Calculated properties

| Crystal | Symmetry | System | Functional | Remark | Fermi contact term of the ¹¹⁹Sn hyperfine interaction [MHz] | Anisotropic ¹¹⁹Sn hyperfine coupling constant b (A∥ = a + 2b) [MHz] |
|---|---|---|---|---|---|---|
| rutile SnO2 | P42/mnm | vacancy of Sn next to interstitial H, charge -2, spin 1/2, about C1 symmetry, nucleus: Sn with 6 O at 2.05 to 2.08 Å, 4.0 Å from the atom with the most spin | r²SCAN on HSE06 geometries | the isotropic part lacks core polarization | 29.3 | -0.40 |